Calculated properties

CuAgIn2S4 (Ama2) | PBEsol | energy relative to the composition-weighted average of AgInS<sub>2</sub> and CuInS<sub>2</sub> in their Ama2 forms 10.57 meV per atom